Computed values

crystal	space group	case	functional	remark	result
fcc argon	-	-	HSE06+D3	doubtful	hole effective mass mh* harmonically averaged over directions 3.330 m_0
orthorhombic FeRhNi4	#38	ε_biax = +2% in the (001) plane	PBEsol	-	unit-cell parameter a 4.154 Å; unit cell dimension b 7.697 Å; unit-cell parameter c 4.286 Å; mass per unit volume 9.536 g/cm^3; mean nearest-neighbour distance 2.474 Å; shortest bond length from Fe to its first coordination sphere 2.472 Å
rhombohedral LaClAt2	#160	ε_biax = +3% in the (0001) plane	WC	-	hole effective mass mh* harmonically averaged over directions 0.526 m_0
wurtzite-kesterite Ag2ZnSiS4	-	under 6 GPa	PBEsol+D3	-	electron effective mass m* 0.21 m_0